Calculated properties

Crystal, Symmetry, System, Functional, Remark, Result, measured
La2O6PbTi, R-3, "Bi_{Ti} defect, 1-in-4 replacement", PBE, -, lattice constant a 6.183 Å; lattice constant c 14.59 Å; mean distance from the doped site to its 6 nearest neighbours 2.237 Å; change in volume per atom 4.603 %, -
Pt3SSe5, P31m, -, LDA, doubtful: it includes the strain energy of another functional's geometry, energy of formation -0.43 eV per atom, -
HfZrCSi, Pmc21, -, MACE-MPA-0 (machine-learned potential), -, elastic Debye temperature 412.8 K, -
Br4Cu2Hg, I-42m, "Cd_{Hg} defect, 1-in-5 replacement", HSE06, doubtful, theoretical widest gap near the Fermi level 1.624 eV, -
N3OV4, Pm-3m, -, PBEsol+U, -, bulk modulus 315 GPa, -
HfTi2N3, C2/c, "(010) surface, 13.8 Å film", PET-OMat-S (machine-learned potential), -, surface energy 2.44 J/m², -
BiLi4Nb2O12Ta, R3, -, PBEsol, doubtful: the cell and its end members may not have kept one structure, energy of mixing from Li2TaNbO6 and Li2BiNbO6 in the R3 structure 1.889 meV/atom, -
Pb5S4Se3Sn2, C2, "H_{i}[0] defect, supercell size: 28 atoms", optB88-vdW, -, theoretical gap between filled and empty levels 0.000 eV, -
Zn3V2O8, Cmce, "Li substituting for Zn (site 1 of 2), 1 in 6", PBE, doubtful, net spin moment of the cell 0.443 μB; largest spin moment on one atom 0.034 μB, -
GaIn3Se2Te2, P3m1, -, PBE+D3(BJ), -, theoretical gap between filled and empty levels 0.129 eV, -
Ga4SSe2Te, P3m1, "I_{Te} defect, 1-in-4 replacement", PBE+D3(BJ), -, theoretical widest gap near the Fermi level 0.582 eV; theoretical gap between filled and empty levels 0.000 eV, -
aluminium phosphide, R-3m, -, PBEsol, -, theoretical smallest direct gap 0.667 eV, "AlP (F-43m): smallest direct gap 3.6 eV (298 K, at zone centre)"
CSi3, P3m1, -, PBE, -, lattice constant a 3.412 Å; lattice constant c 5.901 Å, -
yttrium niobate, P2/c, -, r²SCAN, -, mean electron mass 1.99 electron masses, -
PtS2Se2Sn, P2/m, "S_{Se}[0] defect, 24-atom host supercell, chemical potentials taken from the elemental phases", PBE, doubtful: it includes the strain energy of another functional's geometry, defect formation energy -0.12 eV, -
litharge (lead monoxide), -, "Vac_{Pb}[0] defect, 32-atom host supercell, O-rich regime", LDA, -, defect formation energy 1.47 eV, -
AuIrSn2Zr2, R3m, "Vac_{Sn}[0] defect (10-fold site), 24-atom host supercell, chemical potentials taken from the elemental phases", PBE, doubtful: it includes the strain energy of another functional's geometry, defect formation energy 4.14 eV, -
HZO, Pban, -, HSE06, -, theoretical band gap 5.93 eV, -
cadmium(II) iodide, -, nanosheet, r2SCAN+D3(BJ), -, ionization potential 6.75 eV, -
Mo3S4SeTe, Cm, -, PBE+D3(BJ), -, volume 18.9 Å³ per atom, -
GaAlN2, P3m1, -, LDA, -, volume 10.7 Å³ per atom, -
BrCl4Cs2ITi, I4mm, -, PET-OMat-S (machine-learned potential), -, volume 36.4 Å³ per atom, -
H4K2Pd, I4/mmm, -, r²SCAN, -, energy of formation -0.36 eV per atom, -
δ-Al3Ni2, -, "(0001) face, slab thickness = 14.6 Å", LDA, -, theoretical band gap 0.00 eV, -